| Compound | Space group | System | observed | Functional | Remark | Result |
|---|---|---|---|---|---|---|
| monoclinic SrNiIn2O5 | C2/m | - | - | r2SCAN+U | - | E_form -2.02 eV/atom |
| rhombohedral K2BaSrO3 | R3m | no spin | - | r2SCAN | - | cell volume per atom 20.5 Å³ per atom |
| tetragonal MoSbO4 | I4_1md | - | - | r2SCAN+U | - | mass density 6.50 g/cm3 |
| CdAlSbTe | R3m | - | - | r2SCAN+rVV10 | - | G-modulus 22 GPa; Young's modulus 58 GPa |
| cubic Fe3In | Pm-3m | - | - | r2SCAN | - | E_form 0.14 eV/atom |
| triclinic Cu2Mo2O5 | P-1 | - | - | r2SCAN | - | mass density 6.13 g/cm3; formation energy with respect to competing phases 114 meV atom⁻¹; atomisation energy per atom 5.22 eV/atom; density of states at the Fermi energy 0.29 per eV per atom |
| orthorhombic VCr3Mn | Cmmm | - | - | r2SCAN | - | net magnetic moment μ 0.02 μ_B/atom |
| monoclinic TlFeTe2 | C2/m | - | - | r2SCAN+rVV10 | - | K_0 22 GPa |
| rhombohedral Ti2V3S6 | R-3 | - | - | r2SCAN | - | cell volume per atom 16.6 Å³ per atom |
| CuMgNiCoSe4 | R3m | - | - | r2SCAN+rVV10 | the magnetic order is undecided | max. atomic moment 0.75 μB; saturation magnetization 0.03 T; absolute spin polarisation at the Fermi level 7 %; energy gain of the FM state over the most stable alternative spin configuration 0.0 meV per magnetic atom |
| rutile-type SiO2 | - | - | - | G₀W₀@r2SCAN, before the exciton | - | calculated QP gap E_g (G₀W₀, no e–h interaction) 9.14 eV |
| orthorhombic LaScHfO5 | Pnma | - | - | r2SCAN | - | mass density 6.98 g/cm3; formation energy with respect to competing phases 99 meV atom⁻¹; atomisation energy per atom 7.32 eV/atom |
| NiRuCuZn3 | Amm2 | (001) surface, no spin | - | r2SCAN | - | surface energy γ 1.74 J m⁻² |
| cubic ZrOS | - | - | - | HSE06 | - | calculated E_g 3.54 eV |
| monoclinic Bi2Te2O7 | C2/m | - | - | r2SCAN | - | cell volume per atom 16.8 Å³ per atom |
| Li9Fe10Se12S8 | I-4 | - | - | r2SCAN+rVV10 | the magnetic order is undecided | max. atomic moment 3.44 μB; saturation magnetization 0.00 T; absolute spin polarisation at the Fermi level 3 %; energy gain of the FM state over the most stable alternative spin configuration -445 meV per magnetic atom |
| cubic KSrTiOsO6 | F-43m | - | - | r2SCAN+U | - | K_0 193 GPa |
| tetragonal SrP2Se6 | I4/mcm | - | - | r2SCAN | - | calculated E_g 1.26 eV |
| Cs3FeI5 | Cmmm | - | - | r2SCAN+U+rVV10 | - | G-modulus 7 GPa; Young's modulus 18 GPa |
| (01-18)-oriented rhombohedral NaTi3N4 surface | R-3m | - | - | r2SCAN | - | vacuum work function 3.01 eV |
| hexagonal YZr2Te3 | P-6m2 | - | - | r2SCAN+rVV10 | - | mass density 7.07 g/cm3; formation energy with respect to competing phases 53 meV atom⁻¹; atomisation energy per atom 5.18 eV/atom; density of states at the Fermi energy 0.23 per eV per atom |
| cubic MnF3 | Pm-3m | - | MnF3 (C2/c): cohesive energy = 4.12 eV per atom (heats of formation); MnF3 (triclinic, distorted rhombohedral, P-1): density = 3.66 g/cm³ (powder, X-ray diffraction) | r2SCAN | - | mass density 3.32 g/cm3; formation energy with respect to competing phases -81 meV atom⁻¹; atomisation energy per atom 4.31 eV/atom; density of states at the Fermi energy 0.09 per eV per atom |
| CoInTeO5 | P21 | - | - | r2SCAN+U+rVV10 | - | cell volume per atom 11.8 Å³ per atom |
| 3C-SiC | F-43m | - | smallest direct gap = 6.0 eV (cubic, 300 K) | HSE06 | - | calculated E_g (direct) 5.72 eV |
| orthorhombic Ca3Co5Al2Si5 | Imm2 | - | - | r2SCAN | - | G-modulus 61 GPa; Young's modulus 154 GPa |
| monoclinic Ba2Ru3O8 | C2/m | - | - | r2SCAN | - | E_form -1.78 eV/atom |
| trigonal ZnGaAlAs2Se | P3m1 | - | - | AMSET (on r2SCAN's bands) | - | electron mobility in the cell 1542.2 cm² V⁻¹ s⁻¹; hole mobility μ_p in the solar cell 197.2 cm² V⁻¹ s⁻¹ |
| monoclinic CoRhZrTe6 | C2/m | - | - | r2SCAN+rVV10 | - | mass density 7.26 g/cm3; formation energy with respect to competing phases 44 meV atom⁻¹; atomisation energy per atom 4.07 eV/atom; density of states at the Fermi energy 0.39 per eV per atom |
| tetragonal BaCa2MnPHF4 | P4/nmm | - | - | r2SCAN | - | mass density 3.89 g/cm3; formation energy with respect to competing phases 26 meV atom⁻¹; atomisation energy per atom 4.75 eV/atom |
| orthorhombic Ca2Si | - | - | - | diffusion Monte Carlo on cohesion (with LDA's fixed nodes, against r2SCAN) | - | cohesive energy correction ΔE_coh from diffusion quantum Monte Carlo -0.23 eV/atom |
| monoclinic Cd2(SeO3)(SeO4) | Cm | (20-1) surface plane | - | r2SCAN | - | surface energy γ 0.35 J m⁻² |
| (0001)-oriented hexagonal Ag3Ni2O6 surface | P6_3/mcm | - | - | r2SCAN | - | surface energy γ 0.54 J m⁻² |